First-principles data

Task: estimate the HSE06 hybrid DFT result for Ba₃SnTe₄ (Pm3̄m) (remark: doubtful: it includes the strain energy of another functional's geometry).
Answer: energy of mixing from SnTe and BaTe in the Fm-3m structure 77.46 meV/atom